First-principles data

| Formula | System | Functional | Remark | Result |
|---|---|---|---|---|
| B/P co-doped amorphous silica (3 B and 2 P per 14 Si, Si28B6P4O75 supercell) | reaction B-O + H2S → B-SH + H-O of one molecule with one B-O bond, 1.37 Å B–O bond, the one site taken for a low TS, attacked B neighbours 3 O, leaving O neighbours 1 B and 1 Si, 118° to the bond, TS configuration | r2SCAN+rVV10 | the glass is a bond-switching model; the attacked bond doesn't fully break; a higher saddle may lie on the way | Bader charge of the attacked B 2.26 e; Bader charge of the leaving O -1.51 e; Bader charge of the molecule's S -0.42 e; Bader charge of the transferred H 0.51 e |
| amorphous SiBCN (hydrogen content 8 at.%, cell composition Si28B24N54C8H10) | reaction B-N + HBr → B-Br + H-N of one molecule with one B-N bond, at one 1.43 Å bond picked as typical, with the attacked B bonded to 2 N and 1 C, and the leaving N to 2 B and 1 Si at angles of 107° and 120° to the bond, at the transition state | r2SCAN+rVV10 | the glass is a bond-switching model; the highest of 2 saddles; the attacked bond doesn't fully break | Bader charge of the attacked B 2.14 e; Bader charge of the leaving N -2.19 e; Bader charge of the molecule's Br -0.31 e; Bader charge of the transferred H 0.29 e |